Q: What does r2SCAN meta-GGA give for the 96 O atoms in amorphous form of InGaZnO₄ (defect-free, melt-quenched sample 5) (remark: not checked against measurements; a learned potential made the glass)?
A: The mean initial-state O 1s binding-energy shift (of the 6 bonded to 2 Ga and 1 Zn, relative to the mean of all) is 0.19 eV, the mean initial-state O 1s binding-energy shift (of the 4 bonded to 2 Ga and 2 Zn, relative to the mean of all) is 0.05 eV, the mean initial-state O 1s binding-energy shift (of the 3 bonded to 1 Ga and 2 Zn, relative to the mean of all) is -0.45 eV, the mean initial-state O 1s binding-energy shift (of the 4 bonded to 1 Ga and 3 Zn, relative to the mean of all) is 0.16 eV, the mean initial-state O 1s binding-energy shift (of the 11 bonded to 2 In and 1 Ga, relative to the mean of all) is 0.02 eV and the mean initial-state O 1s binding-energy shift (of the 4 bonded to 2 In and 2 Ga, relative to the mean of all) is 0.45 eV.

Q: What does r2SCAN meta-GGA give for the 10 O atoms (those within 4 Å of the defect) at an O vacancy (charge 0; the missing O was bonded to 3 In and 1 Zn; nearest metals In at 1.7 Å, Zn at 1.8 Å, In at 2.2 Å, In at 3.0 Å and In at 3.3 Å) in In-Zn-O in the amorphous phase (In:Zn at. ratio 2:1) (remark: not checked against measurements; a learned potential made the glass; it may ionize in a larger cell)?
A: The mean initial-state O 1s binding-energy shift (relative to the same atoms without the defect) is 0.08 eV.

Q: What does PBEsol on HSE06 geometries give for the model's 63 O atoms bonded to two Si in the amorphous SiO2 in a stack of amorphous SiO₂ on (010) β-Ga₂O₃ (remark: atoms' shifts narrowly missed their lab check; one small model of the interface; includes this model's interface dipole)?
A: The mean initial-state O 1s binding-energy shift (relative to the mean line inside the β-Ga2O3) is -0.45 eV, the lowest initial-state O 1s binding-energy shift (relative to the mean line inside the β-Ga2O3) is -0.94 eV and the highest initial-state O 1s binding-energy shift (relative to the mean line inside the β-Ga2O3) is 0.73 eV.

Q: What does r2SCAN meta-GGA give for the 96 O atoms in amorphous multicomponent oxide with In, Ga and Zn cations in a mole ratio of 4:2:3 (defect-free, melt-quenched sample 3) (remark: not checked against measurements; a learned potential made the glass)?
A: The mean initial-state O 1s binding-energy shift (of the 3 bonded to 1 Ga and 2 Zn, relative to the mean of all) is -0.31 eV, the mean initial-state O 1s binding-energy shift (of the 4 bonded to 2 In and 1 Ga, relative to the mean of all) is 0.04 eV, the mean initial-state O 1s binding-energy shift (of the 10 bonded to 2 In, 1 Ga and 1 Zn, relative to the mean of all) is 0.15 eV, the mean initial-state O 1s binding-energy shift (of the 8 bonded to 2 In and 1 Zn, relative to the mean of all) is -0.21 eV, the mean initial-state O 1s binding-energy shift (of the 9 bonded to 2 In and 2 Zn, relative to the mean of all) is -0.11 eV and the mean initial-state O 1s binding-energy shift (of the 7 bonded to 3 In, relative to the mean of all) is -0.36 eV.

Q: What does r2SCAN meta-GGA give for the 19 O atoms (those within 4 Å of the defect) at an O vacancy holding two H (charge 0; as two H on metals; the missing O was bonded to 3 Ga; nearest metals Ga at 1.7 Å, Ga at 1.9 Å, Ga at 2.1 Å, Ga at 2.9 Å and Ga at 3.2 Å) in amorphous form of Ga₂O₃ (remark: not checked against measurements; a learned potential made the glass)?
A: The mean initial-state O 1s binding-energy shift (relative to the same atoms without the defect) is 0.00 eV.

Q: What does r2SCAN meta-GGA give for the 15 O atoms (those within 4 Å of the defect) at an O vacancy holding one H (charge +1; as H on metal; the missing O was bonded to 1 In and 2 Ga; nearest metals Ga at 1.9 Å, Ga at 1.9 Å, In at 2.7 Å, Zn at 3.4 Å and In at 3.5 Å) in amorphous multicomponent oxide with In, Ga and Zn cations in a mole ratio of 1:3:2 (remark: not checked against measurements; a learned potential made the glass; without the cell's charged background, about 0.2 eV higher per unit of positive charge)?
A: The mean initial-state O 1s binding-energy shift (relative to the same atoms without the defect) is 0.13 eV.

Task: estimate the r2SCAN meta-GGA result for the 13 O atoms (those within 4 Å of the defect) at an O vacancy (charge 0; the missing O was bonded to 3 In; nearest metals In at 1.5 Å, In at 1.8 Å, In at 3.0 Å, In at 3.6 Å and In at 3.7 Å) in amorphous form of In₂O₃ (remark: not checked against measurements; a learned potential made the glass).
Answer: mean initial-state O 1s binding-energy shift (relative to the same atoms without the defect) -0.07 eV

Task: estimate the PBEsol on HSE06 geometries result for the model's 4 O atoms bonded to three Hf and one La in the amorphous HfO2 in a stack of lanthanum-doped HfO₂/SiO₂ on (001) silicon (remark: atoms' shifts narrowly missed their lab check; one small model of the interface; includes this model's interface dipole).
Answer: mean initial-state O 1s binding-energy shift (relative to the mean line inside the amorphous SiO2 on the channel's upper face) -0.63 eV, lowest initial-state O 1s binding-energy shift (relative to the mean line inside the amorphous SiO2 on the channel's upper face) -0.85 eV and highest initial-state O 1s binding-energy shift (relative to the mean line inside the amorphous SiO2 on the channel's upper face) -0.44 eV

Task: estimate the r2SCAN meta-GGA result for the 12 O atoms (those within 4 Å of the defect) at interstitial H (charge -1; as H on metal; nearest metals In at 1.7 Å, In at 2.1 Å, Zn at 2.5 Å, In at 3.2 Å and In at 3.4 Å) in amorphous multicomponent oxide with In, Ga and Zn cations in a mole ratio of 2:1:1 (remark: not checked against measurements; a learned potential made the glass; usually not the lowest form at this charge; includes a lasting rearrangement of the glass; without the cell's charged background, about 0.2 eV higher per unit of positive charge).
Answer: mean initial-state O 1s binding-energy shift (relative to the same atoms without the defect) -0.04 eV

Q: What does r2SCAN meta-GGA give for the 90 O atoms in In-Zn-O in the amorphous phase (In:Zn at. ratio 1:1) (defect-free, melt-quenched sample 1) (remark: not checked against measurements; a learned potential made the glass)?
A: The mean initial-state O 1s binding-energy shift (of the 9 bonded to 1 In and 3 Zn, relative to the mean of all) is 0.16 eV and the mean initial-state O 1s binding-energy shift (of the 5 bonded to 4 Zn, relative to the mean of all) is 0.16 eV.

Q: What does r2SCAN meta-GGA give for the 13 O atoms (those within 4 Å of the defect) at an O vacancy holding one H (charge +1; as H on metal; the missing O was bonded to 1 In and 2 Ga; nearest metals Ga at 1.9 Å, In at 2.0 Å, Ga at 2.9 Å, In at 3.1 Å and Zn at 3.3 Å) in amorphous multicomponent oxide with In, Ga and Zn cations in a mole ratio of 1:2:1 (remark: not checked against measurements; a learned potential made the glass; includes a lasting rearrangement of the glass; without the cell's charged background, about 0.2 eV higher per unit of positive charge)?
A: The mean initial-state O 1s binding-energy shift (relative to the same atoms without the defect) is 0.00 eV.

Task: estimate the r2SCAN meta-GGA result for the 12 non-hydroxyl O atoms (those within 4 Å of the defect) at interstitial H (charge +1; as a hydroxyl; nearest metals Zn at 2.3 Å, In at 2.4 Å, In at 2.5 Å, Zn at 2.6 Å and In at 3.0 Å) in amorphous In-Ga-Zn oxide (In:Ga:Zn = 5:1:6) (remark: not checked against measurements; a learned potential made the glass; without the cell's charged background, about 0.2 eV higher per unit of positive charge).
Answer: mean initial-state O 1s binding-energy shift (relative to the same atoms without the defect) 0.12 eV

Task: estimate the r2SCAN meta-GGA result for the 12 O atoms (those within 4 Å of the defect) at interstitial H (charge -1; as H on metal; nearest metals Zn at 1.7 Å, Zn at 1.7 Å, In at 2.7 Å, In at 3.2 Å and Zn at 3.4 Å) in amorphous multicomponent oxide with In, Ga and Zn cations in a mole ratio of 2:1:2 (remark: not checked against measurements; a learned potential made the glass; usually not the lowest form at this charge; without the cell's charged background, about 0.2 eV higher per unit of positive charge).
Answer: mean initial-state O 1s binding-energy shift (relative to the same atoms without the defect) -0.21 eV

Q: What does r2SCAN meta-GGA give for the 13 O atoms (those within 4 Å of the defect) at interstitial H (charge -1; as H on metal; nearest metals Ga at 1.5 Å, Ga at 2.0 Å, Ga at 3.2 Å, Zn at 3.3 Å and Ga at 3.6 Å) in Ga-Zn-O in the amorphous phase (Ga:Zn at. ratio 5:1) (remark: not checked against measurements; a learned potential made the glass; usually not the lowest form at this charge; includes a lasting rearrangement of the glass; without the cell's charged background, about 0.2 eV higher per unit of positive charge)?
A: The mean initial-state O 1s binding-energy shift (relative to the same atoms without the defect) is -0.15 eV.

Q: What does PBEsol on HSE06 geometries give for the model's 7 O atoms bonded to two In and one Ga in the amorphous In3GaZn2O8 in a stack of amorphous HfO2 on amorphous In3GaZn2O8 (remark: atoms' shifts narrowly missed their lab check; one small model of the interface)?
A: The mean initial-state O 1s binding-energy shift (relative to the mean line inside the amorphous In3GaZn2O8) is -0.01 eV, the lowest initial-state O 1s binding-energy shift (relative to the mean line inside the amorphous In3GaZn2O8) is -0.43 eV and the highest initial-state O 1s binding-energy shift (relative to the mean line inside the amorphous In3GaZn2O8) is 0.20 eV.

Q: What does r2SCAN meta-GGA give for the 12 O atoms (those within 4 Å of the defect) at an O vacancy holding one H (charge +1; as H on metal; the missing O was bonded to 1 Ga and 2 Zn; nearest metals Zn at 1.9 Å, Ga at 1.9 Å, Zn at 2.3 Å, Zn at 3.5 Å and In at 3.6 Å) in amorphous multicomponent oxide with In, Ga and Zn cations in a mole ratio of 1:1:4 (remark: not checked against measurements; a learned potential made the glass; without the cell's charged background, about 0.2 eV higher per unit of positive charge)?
A: The mean initial-state O 1s binding-energy shift (relative to the same atoms without the defect) is 0.15 eV.

Task: estimate the r2SCAN meta-GGA result for the 11 non-hydroxyl O atoms (those within 4 Å of the defect) at interstitial H (charge -1; as a hydroxyl; nearest metals Ga at 2.4 Å, Zn at 2.7 Å, Ga at 2.8 Å, Zn at 2.8 Å and Zn at 3.0 Å) in amorphous multicomponent oxide with In, Ga and Zn cations in a mole ratio of 3:1:1 (remark: not checked against measurements; a learned potential made the glass; it may ionize in a larger cell; metals trap two of the electrons, and in HSE06 such forms are almost never as stable as charge +1; includes a lasting rearrangement of the glass; without the cell's charged background, about 0.2 eV higher per unit of positive charge).
Answer: mean initial-state O 1s binding-energy shift (relative to the same atoms without the defect) 0.01 eV

Task: estimate the PBEsol on r2SCAN geometries result for the model's 48 O atoms bonded to three Hf in the monoclinic HfO2(010) in a stack of Mo(110)/m-HfO₂(010)/Mo(110) MIM structure with 5.6 added oxygen atoms per nm² (remark: atoms' shifts narrowly missed their lab check; one small model of the interface; the shift's zero is unsure by a few tenths of an eV).
Answer: mean initial-state O 1s binding-energy shift (relative to the mean line 3 to 5.5 Å from the metal in the monoclinic HfO2(010)) -0.25 eV, lowest initial-state O 1s binding-energy shift (relative to the mean line 3 to 5.5 Å from the metal in the monoclinic HfO2(010)) -0.50 eV and highest initial-state O 1s binding-energy shift (relative to the mean line 3 to 5.5 Å from the metal in the monoclinic HfO2(010)) -0.04 eV

Q: What does r2SCAN meta-GGA give for the 13 O atoms (those within 4 Å of the defect) at an O vacancy holding one H (charge +1; as H on metal; the missing O was bonded to 3 Ga; nearest metals Ga at 1.8 Å, Ga at 2.0 Å, Ga at 2.3 Å, Ga at 3.3 Å and Zn at 3.4 Å) in amorphous Ga-Zn oxide (Ga:Zn = 2:1) (remark: not checked against measurements; a learned potential made the glass; without the cell's charged background, about 0.2 eV higher per unit of positive charge)?
A: The mean initial-state O 1s binding-energy shift (relative to the same atoms without the defect) is 0.18 eV.

Q: What does r2SCAN meta-GGA give for the 11 non-hydroxyl O atoms (those within 4 Å of the defect) at interstitial H (charge +1; as a hydroxyl; nearest metals Zn at 2.3 Å, Zn at 2.3 Å, Zn at 2.5 Å, Zn at 2.5 Å and In at 2.6 Å) in In-Zn-O in the amorphous phase (In:Zn at. ratio 1:3) (remark: not checked against measurements; a learned potential made the glass; without the cell's charged background, about 0.2 eV higher per unit of positive charge)?
A: The mean initial-state O 1s binding-energy shift (relative to the same atoms without the defect) is 0.11 eV.

Task: estimate the PBEsol on HSE06 geometries result for the model's 16 O atoms bonded to three Hf and one La in the amorphous HfO2 in a stack of amorphous La2O3 on amorphous HfO2 (remark: atoms' shifts narrowly missed their lab check; one small model of the interface; includes this model's interface dipole).
Answer: mean initial-state O 1s binding-energy shift (relative to the mean line inside the amorphous La2O3) 0.92 eV, lowest initial-state O 1s binding-energy shift (relative to the mean line inside the amorphous La2O3) 0.53 eV and highest initial-state O 1s binding-energy shift (relative to the mean line inside the amorphous La2O3) 1.52 eV

Task: estimate the r2SCAN meta-GGA result for the 12 O atoms (those within 4 Å of the defect) at interstitial H (charge -1; as H on metal; nearest metals Ga at 1.6 Å, Zn at 2.0 Å, Zn at 2.8 Å, Zn at 2.9 Å and Zn at 3.1 Å) in Ga-Zn-O in the amorphous phase (Ga:Zn at. ratio 1:5) (remark: not checked against measurements; a learned potential made the glass; usually not the lowest form at this charge; includes a lasting rearrangement of the glass; without the cell's charged background, about 0.2 eV higher per unit of positive charge).
Answer: mean initial-state O 1s binding-energy shift (relative to the same atoms without the defect) -0.06 eV

Task: estimate the PBEsol on r2SCAN geometries result for the model's 9 O atoms bonded to three Ti and one Zr in the orthorhombic Hf0.5Zr0.5O2 in a stack of TiN(111)/orthorhombic Hf₀.₅Zr₀.₅O₂/TiN(111) stack with 5.6 additional O atoms per nm² (remark: atoms' shifts narrowly missed their lab check; one small model of the interface; the oxide has a head-to-head domain wall; the shift's zero is unsure by a few tenths of an eV).
Answer: mean initial-state O 1s binding-energy shift (relative to the mean line 3 to 5.5 Å from the metal in the orthorhombic Hf0.5Zr0.5O2) 0.00 eV, lowest initial-state O 1s binding-energy shift (relative to the mean line 3 to 5.5 Å from the metal in the orthorhombic Hf0.5Zr0.5O2) -0.11 eV and highest initial-state O 1s binding-energy shift (relative to the mean line 3 to 5.5 Å from the metal in the orthorhombic Hf0.5Zr0.5O2) 0.13 eV

Q: What does r2SCAN meta-GGA give for the 10 non-hydroxyl O atoms (those within 4 Å of the defect) at interstitial H (charge +1; as a hydroxyl; nearest metals In at 2.6 Å, In at 2.6 Å, In at 2.7 Å, In at 3.2 Å and In at 3.5 Å) in amorphous In-Ga-Zn oxide (In:Ga:Zn = 4:1:1) (remark: not checked against measurements; a learned potential made the glass; the structure isn't a minimum in HSE06; without the cell's charged background, about 0.2 eV higher per unit of positive charge)?
A: The mean initial-state O 1s binding-energy shift (relative to the same atoms without the defect) is 0.02 eV.